Computed values

triclinic Ag₃Cu₃P₂S₈ (No. 1), silver-site iron (FeAg)
functional: r2SCAN, against HSE06's band edges
defect's donor level, below the conduction-band bottom: 1.27 eV
defect's acceptor level, above the valence-band top: 2.32 eV
defect's deepest level, from the nearer band edge: 1.06 eV

orthorhombic Sc₂Se₃ (scandium(III) selenide) (No. 70), bromine at an interstitial site (Brᵢ)
functional: r2SCAN, against HSE06's band edges
defect's donor level, below the conduction-band bottom: 0.18 eV
defect's acceptor level, above the valence-band top: 1.28 eV
defect's deepest level, from the nearer band edge: 0.18 eV

triclinic In₄Sn₃O₁₂ (No. 2), selenium at an interstitial site (Seᵢ)
functional: a hydrogen-like model (on r2SCAN's band mass)
remark: a hydrogen-like estimate
defect's donor level, below the conduction-band bottom: 0.01 eV

wurtzite InAs (P63mc), interstitial Cl
functional: r2SCAN+rVV10, against HSE06's band edges
defect's donor level, below the conduction-band bottom: 0.30 eV
defect's acceptor level, above the valence-band top: 0.16 eV
defect's deepest level, from the nearer band edge: 0.16 eV

alpha-bismuth tetratitanate, titanium-site aluminum (AlTi)
functional: r2SCAN, against HSE06's band edges
defect's donor level, below the conduction-band bottom: 2.76 eV
defect's deepest level, from the nearer band edge: 0.84 eV
defect's acceptor level, above the valence-band top: 0.84 eV

triclinic CaSi₂O₅, zinc at an interstitial site (Znᵢ)
functional: r2SCAN, against HSE06's band edges
defect's donor level, below the conduction-band bottom: 2.53 eV
defect's deepest level, from the nearer band edge: 2.63 eV

Be2GeSiN4 (I-4), Mn on Ge's site
functional: r2SCAN, against HSE06's band edges
defect's donor level, below the conduction-band bottom: 2.61 eV
defect's acceptor level, above the valence-band top: 2.84 eV
defect's deepest level, from the nearer band edge: 2.11 eV

orthorhombic Zn₂TiO₄ (zinc orthotitanate) (No. 74), hydrogen at an interstitial site (Hᵢ)
functional: r2SCAN, against HSE06's band edges
defect's donor level, below the conduction-band bottom: 0.37 eV
defect's deepest level, from the nearer band edge: 0.37 eV
formation energy of interstitial H⁺ at the valence-band top: -1.18 eV

orthorhombic Hg₂CdTe₂Se (No. 36), fluorine at an interstitial site (Fᵢ)
functional: r2SCAN+rVV10, against HSE06's band edges
defect's donor level, below the conduction-band bottom: 0.36 eV
defect's acceptor level, above the valence-band top: 0.12 eV
defect's deepest level, from the nearer band edge: 0.12 eV

orthorhombic Ag₂GeTe₂S (No. 36), lithium at an interstitial site (Liᵢ)
functional: r2SCAN+rVV10, against HSE06's band edges
defect's donor level, below the conduction-band bottom: 0.22 eV
defect's acceptor level, above the valence-band top: 0.46 eV
defect's deepest level, from the nearer band edge: 0.22 eV

monoclinic Ga₂Se₅ (No. 12), copper at an interstitial site (Cuᵢ)
functional: r2SCAN+rVV10, against HSE06's band edges
defect's donor level, below the conduction-band bottom: 0.64 eV
defect's acceptor level, above the valence-band top: 1.22 eV
defect's deepest level, from the nearer band edge: 0.64 eV

monoclinic Ag₂Ga₂Se₃S (No. 5), selenium monovacancy (VSe)
functional: r2SCAN, against HSE06's band edges
defect's donor level, below the conduction-band bottom: 1.10 eV
defect's acceptor level, above the valence-band top: 1.29 eV
defect's deepest level, from the nearer band edge: 0.55 eV

YTa3N6 (P21/m), interstitial N
functional: r2SCAN, against HSE06's band edges
defect's donor level, below the conduction-band bottom: 0.52 eV
defect's acceptor level, above the valence-band top: 0.77 eV
defect's deepest level, from the nearer band edge: 0.52 eV

tetragonal Cd₂SnSiAs₄ (No. 82), silicon-site cobalt (CoSi)
functional: r2SCAN+rVV10, against HSE06's band edges
defect's donor level, below the conduction-band bottom: 0.67 eV
defect's acceptor level, above the valence-band top: 0.49 eV
defect's deepest level, from the nearer band edge: 0.42 eV
peak of the defect's emission: 0.42 eV
defect's classical barrier to capture: 0.58 eV

monoclinic CuGaOS (No. 14), silver at an interstitial site (Agᵢ)
functional: a hydrogen-like model (on r2SCAN's band mass)
remark: a hydrogen-like estimate
defect's donor level, below the conduction-band bottom: 0.03 eV
defect's deepest level, from the nearer band edge: 0.03 eV

HgCdSeS (R3m), interstitial H
functional: a hydrogen-like model (on r2SCAN's band mass)
remark: a hydrogen-like estimate
defect's donor level, below the conduction-band bottom: 0.00 eV
defect's deepest level, from the nearer band edge: 0.00 eV

cubic Zn₂Ti₃O₈ (No. 212), titanium-site scandium (ScTi)
functional: r2SCAN, against HSE06's band edges
defect's donor level, below the conduction-band bottom: 3.71 eV
defect's acceptor level, above the valence-band top: 0.88 eV
defect's deepest level, from the nearer band edge: 0.88 eV
peak of the defect's emission: 2.38 eV
defect's classical barrier to capture: 1.22 eV

orthorhombic Ag₂SnTe₂Se (No. 36), cobalt at an interstitial site (Coᵢ)
functional: r2SCAN+rVV10, against HSE06's band edges
defect's donor level, below the conduction-band bottom: 0.32 eV
defect's deepest level, from the nearer band edge: 0.21 eV

AgGaTeSe (I212121), interstitial Be
functional: r2SCAN+rVV10, against HSE06's band edges
defect's donor level, below the conduction-band bottom: 0.41 eV
defect's deepest level, from the nearer band edge: 0.41 eV

delta′-strontium metasilicate, silicon-site iron (FeSi)
functional: r2SCAN, against HSE06's band edges
defect's donor level, below the conduction-band bottom: 5.46 eV
defect's acceptor level, above the valence-band top: 2.44 eV
defect's deepest level, from the nearer band edge: 2.44 eV

tetragonal Mg₂CdZn₂Te₅ (No. 119), magnesium-site thallium (TlMg)
functional: r2SCAN+rVV10, against HSE06's band edges
defect's donor level, below the conduction-band bottom: 1.11 eV
defect's acceptor level, above the valence-band top: 1.47 eV
defect's deepest level, from the nearer band edge: 1.11 eV

cubic SrCa₃O₄ (No. 221), cobalt at an interstitial site (Coᵢ)
functional: r2SCAN, against HSE06's band edges
defect's donor level, below the conduction-band bottom: 1.83 eV
defect's acceptor level, above the valence-band top: 4.49 eV
defect's deepest level, from the nearer band edge: 2.23 eV

WO3 (Pnma), V on W's site
functional: r2SCAN, against HSE06's band edges
defect's donor level, below the conduction-band bottom: 1.89 eV
defect's acceptor level, above the valence-band top: 1.21 eV
defect's deepest level, from the nearer band edge: 1.21 eV

Ti9SnO20 (C2/m), Ta on Ti's site
functional: r2SCAN, against HSE06's band edges
defect's donor level, below the conduction-band bottom: 0.23 eV
defect's deepest level, from the nearer band edge: 0.23 eV